{"compound": "rhombohedral AlLaO6ScY", "space_group": "R3", "method": "MACE-MPA-0+D3(BJ) (machine-learned potential)", "remark": "without LO-TO splitting", "top optical phonon [cm⁻¹]": 701}
{"compound": "tetragonal Ag2MgSe4Ti", "space_group": "I-4", "method": "BEEF-vdW", "remark": "without LO-TO splitting", "top optical phonon [cm⁻¹]": 306}
{"compound": "orthorhombic Co3Fe2Ni2Pt", "space_group": "Cmmm", "method": "EAM (force field)", "remark": "without LO-TO splitting", "top optical phonon [cm⁻¹]": 300}
{"compound": "Ga2AlN2As", "space_group": "P3m1", "method": "PET-MAD-S 1.6 (machine-learned potential)", "remark": "without LO-TO splitting", "top optical phonon [cm⁻¹]": 655}
{"compound": "Sr2Hg3ZnGa4", "space_group": "P-4m2", "method": "PBEsol", "remark": "without LO-TO splitting", "top optical phonon [cm⁻¹]": 189}
{"compound": "monoclinic Cu5IrNi", "space_group": "Cm", "method": "PET-OMat-S (machine-learned potential)", "remark": "without LO-TO splitting", "top optical phonon [cm⁻¹]": 248}
{"compound": "tetragonal GeLiZr", "space_group": "I4/mmm", "method": "PET-OMat-S (machine-learned potential)", "remark": "without LO-TO splitting", "top optical phonon [cm⁻¹]": 402}
{"compound": "FeAlSi2", "space_group": "Cmcm", "method": "PET-OMat-S (machine-learned potential)", "remark": "without LO-TO splitting", "top optical phonon [cm⁻¹]": 382}
{"compound": "orthorhombic P14SnZn", "space_group": "Pnma", "system": "+3% [010] uniaxial strain, lateral dimensions fixed", "method": "PBEsol", "remark": "without LO-TO splitting", "top optical phonon [cm⁻¹]": 454}
{"compound": "orthorhombic Ba3Ge2Zn2", "space_group": "Immm", "method": "r2SCAN", "remark": "without LO-TO splitting", "top optical phonon [cm⁻¹]": 173}
{"compound": "hexagonal BaPdSe3", "space_group": "P63/mmc", "method": "PBEsol", "remark": "without LO-TO splitting", "top optical phonon [cm⁻¹]": 238}
{"compound": "tetragonal Cd2SbZr", "space_group": "I-4m2", "method": "PET-OMAD-S (machine-learned potential)", "remark": "without LO-TO splitting", "top optical phonon [cm⁻¹]": 170}